First-principles data

## P on the Mo site at the coincidence interface between tetragonal MoSi$_{2}$(110) and N-terminated TaN(0001) in the WC structure, 1 solute per 0.71 nm², 4:9 surface unit cell match, twist angle 0.1°, TaN strain 2.8% and 2.5%
r2SCAN results
remark: this method missed its lab check; an idealized interface, with no sites tried inside the TaN; the host has moments that may be an artifact; the fracture surfaces are metastable
change in Griffith work of interfacial separation per solute atom (Rice-Wang, negative if embrittling), solute on the TaN fracture surface: -2.08 eV
areal change in work of separation caused by the solute (negative if embrittling), solute on the TaN fracture surface: -0.47 J/m^2

## Cl segregated to the coincidence interface between Cu(111) and Mo(110), area per solute 1.11 nm², surface cell ratio 10:8, relative rotation 5.3°, residual Mo strain 0.3% / -1.7%
PBEsol results
remark: the same calculation in r2SCAN missed its lab check; an idealized interface, with no sites tried inside the Mo; the conductor would break within itself first
Rice-Wang change in cleavage work per impurity atom (negative when embrittling), impurity left on the Mo side of the cleaved interface: -4.06 eV

## N at the Cu(111)/α-quartz SiO$_{2}$(0001) coincidence interface with O-terminated SiO$_{2}$, 1 solute per 0.66 nm², 4:1 surface unit cell match, twist angle 0°, SiO$_{2}$ strain 2.8% and 2.8%
r2SCAN results
remark: this method missed its lab check; an idealized interface, with no sites tried inside the SiO2; the fracture surfaces are metastable; the conductor would break within itself first; the bare oxygen-rich face may have a lower form
Rice-Wang change in cleavage work per impurity atom (negative when embrittling), impurity left on the Cu side of the cleaved interface: -0.88 eV
areal change in interface separation energy caused by the solute, solute left on the Cu surface: -0.21 J/m^2

## P substituting for Ru at the coincidence interface of RuAl(110) with N-terminated TiN(111), 1 solute per 1.64 nm², 13:21 surface unit cell match, twist angle 11.3°, TiN strain 1.7% and -1.2%
PBEsol results
remark: the same calculation in r2SCAN missed its lab check; an idealized interface, with no sites tried inside the TiN
change in Griffith work of interfacial separation per solute atom (Rice-Wang, negative if embrittling), solute on the RuAl fracture surface: -0.65 eV

## Zr at the (20-21)[1-210] symmetric tilt grain boundary in hcp Ru, one solute atom per 0.72 nm²
r2SCAN results
remark: only its sign was checked against measurements; the host has moments that may be an artifact
Δ(2γ_int) per solute atom in the Rice-Wang model, solute at its most stable site on either fracture surface (negative = embrittling): -0.70 eV
ΔW$_{sep}$ (solute at its lowest-energy fracture-surface site): -0.16 J/m^2

## tantalum atom replacing aluminum at the Σ3 [1-10](111) symmetric tilt grain boundary in NiAl of CsCl type, areal solute density 1/0.57 nm⁻²
RPBE results
remark: not checked against measurements; the fracture surfaces are metastable
Δ(2γ_int) per solute atom in the Rice-Wang model, solute at its most stable site on either fracture surface (negative = embrittling): 0.06 eV

## substitutional Co on the Cu site at the coincidence-site interface of Al-terminated θ-CuAl$_{2}$(001) and N-terminated WC-structured TaN(0001), 1 solute per 1.08 nm², 3:15 surface unit cell match, twist angle 15°, TaN strain 0.1% and -3.7%
RPBE results
remark: the same calculation in r2SCAN missed its lab check; an idealized interface, with no sites tried inside the TaN; the fracture surfaces are metastable; the conductor would break within itself first
change in Griffith work of interfacial separation per solute atom (Rice-Wang, negative if embrittling), solute on the CuAl$_{2}$ fracture surface: -0.21 eV

## Mo substituting for Ti at the coincidence interface of C54 TiSi$_{2}$(001) with Si-terminated 3C-SiC(111), 1 solute per 0.59 nm², 3:7 surface-cell coincidence, twist 10.7°, SiC strain 1.6% and 1%, axes set so that a < b < c
PBEsol results
remark: the same calculation in r2SCAN missed its lab check; an idealized interface, with no sites tried inside the SiC
change in Griffith work of interfacial separation per solute atom (Rice-Wang, negative if embrittling), solute on the TiSi$_{2}$ fracture surface: 0.08 eV